First-principles data

According to RPBE ΔSCF on r2SCAN+rVV10 geometries, a surface Ta atom (bonded to 10 Ta, and to Al of the adsorbate; level with the adsorbate-free surface's top heavy atom) beside reacted AlMe3 (split into C2H5Al (on Ta), H (on Ta) and CH3 (on Ta)) on pristine Ta(110) (surface coverage 0.81 nm⁻²) (remark: its lab check passed, but had no case like this; other products may be lower) has a Ta 4f7/2 BE (vs. E$_F$, one-point calibration to experiment) of 21.67 eV and an E$_B$(Ta 4f7/2) − E$_B$(substrate Ta 4f7/2) of 0.10 eV.
At the PBEsol ΔSCF on r2SCAN+rVV10 geometries level, a surface Ta atom (bonded to H and 3 N, and to S of the adsorbate; level with the adsorbate-free surface's top heavy atom) beside reacted EtSH (split into C2H5 (on Ta), S (on Ta) and H (on Ta)) on bare θ-TaN(0001), ending in Ta (surface coverage 1.12 nm⁻²) (remark: its lab check passed, but had no case like this; the surface is metastable, as it has a lower form; its calibration, in a metal, may not carry over; other products may be lower) shows a Ta 4f7/2 BE (vs. E$_F$, one-point calibration to experiment) of 22.79 eV.